Calculated properties

Calculations on Al₈P₇As (space group Amm2) with AM05 yield a calculated widest gap near the Fermi level of 1.388 eV and a calculated gap between filled and empty levels of 1.388 eV.
Calculations on Hf_Ba in Ba₂LaTaO₆ (space group R3̄) (doped with 25% hafnium) with hybrid DFT (HSE06) yield a calculated widest gap near the Fermi level of 3.709 eV and a calculated gap between filled and empty levels of 1.210 eV.
With DFT (r2SCAN), we obtain for La2CoPdC (space group P4/mmm) a lattice constant a of 5.317 Å, a lattice constant c of 3.598 Å, a density of 7.430 g/cm³, a mean distance to the nearest neighbour of 2.425 Å and a mean distance from Pd to its 22 nearest neighbours of 3.694 Å.
Calculations on the (10-10) surface of Ti2TaC2N (space group P-3m1) (8.0 Å film) with N12 yield a density of states within about 0.2 eV of the Fermi level of 0.450 states/eV per atom.
With hybrid DFT (HSE06), we obtain for neutral V_Zn in TiRuZn (space group I4mm) (27-atom simulation cell, with respect to the elemental phases) (remark: doubtful: it includes the strain energy of another functional's geometry) a defect formation energy of 2.64 eV.
Calculations on Zr5IrGa2 (space group I4/mmm) with SevenNet-0 (machine-learned potential) (remark: doubtful: it relaxed to a cell whose proportions differ from the given one's by over 8%) yield an energy of formation of -0.47 eV per atom.
Calculations on a (101̄0)-oriented film of Mn₂Ge (roughly 14 Å in thickness, outermost Mn sites occupied by Ni) with DFT (LDA) yield a calculated band gap of 0.00 eV.
With SevenNet-0 (machine-learned potential), we obtain for a (100)-oriented MgHgS₂ surface (space group Pna2₁) (thickness t = 7.1 Å) a surface energy of 0.29 J/m².
With rVV10, we obtain for a sheet of SiSe2 (space group P-4m2) (1 layer) a cleavage energy of 0.33 J/m².
With BEEF-vdW, we obtain for Hf₄Zn (space group Fmmm) a density of states within about 0.4 eV of the Fermi level of 1.055 states/eV per atom.
Calculations on Cu2MnSiSe4 (space group Pmn21) with TM yield a largest spin moment on one atom of 4.260 μB.
Calculations on Mn_Sn in L12 Pd₃Sn (space group Pm3̄m) (1 out of 8) with DFT (r2SCAN) (remark: doubtful: the moment doesn't fit the electron count, so bands are partly filled on this k-mesh) yield a net spin moment of the cell of 4.703 μB and a largest spin moment on one atom of 4.384 μB.
Calculations on a (100)-oriented Ti₈Si surface (space group I4/mmm) (thickness t = 4.3 Å) with hybrid DFT (HSE06) (remark: doubtful: it includes the strain energy of another functional's geometry) yield a surface energy of 2.12 J/m².
With PET-OMat-S (machine-learned potential), we obtain for a (100)-oriented MgZnS₂ surface (space group Pnma) (thickness t = 9.4 Å) a surface energy of 0.36 J/m².
With DFT (PBEsol), we obtain for neutral V_P in Ga₆P₂As₃Sb (space group Pmm2) (24-atom supercell) (remark: doubtful) a net spin moment of the cell of 0.214 μB and a largest spin moment on one atom of 0.039 μB.
With DFT (PBEsol), we obtain for Tl_In (3-fold site) in Ba₂AgIn₂ (space group C2/m) (1 out of 12) a substitution energy of 0.13 eV.
With DFT (LDA), we obtain for La₂H₅ (space group I4₁/amd) a density of states within about 0.4 eV of the Fermi level of 0.189 states/eV per atom.
With DFT (r2SCAN), we obtain for Be₈SeO₇ (space group P3m1) a mean electron mass of 0.59 electron masses.
With DFT (r2SCAN), we obtain for neutral Hf_P in HfPd₂P₂ (space group P3̄m1) (30-atom simulation cell, with respect to the elemental phases) a defect formation energy of 2.17 eV.
Calculations on stannite Cu₂ZnSnSe₄ with vdW-DF-cx yield a calculated widest gap near the Fermi level of 0.451 eV and a calculated gap between filled and empty levels of 0.000 eV. Experimentally, Cu2ZnSnSe4 (kesterite, I-4) has a band gap of 1.05 eV (direct, at zone centre, diffuse reflectance and transmission).
Calculations on CuSbS (space group Pnma) with SevenNet-0 (machine-learned potential) (remark: without LO-TO splitting) yield a top optical phonon of 302 cm⁻¹.
With hybrid DFT (HSE06), we obtain for a (112̄0)-oriented Mn₄AlC₂As surface (space group P6̄m2) (thickness t = 5.8 Å) (remark: doubtful: it includes the strain energy of another functional's geometry) a surface energy of 1.43 J/m².
Calculations on a (001)-oriented IrNi₂ surface (space group I4/mmm) (thickness t = 10.3 Å) with DFT (r2SCAN) yield a mean distance to the nearest neighbour of 2.483 Å, a distance between the film's outermost nuclei of 8.468 Å and a shortest distance between two atoms of 2.461 Å.
Calculations on a (110)-oriented SrSb₂ surface (space group P2₁/m) (thickness t = 6.4 Å) with hybrid DFT (HSE06) yield an electron affinity of 3.96 eV.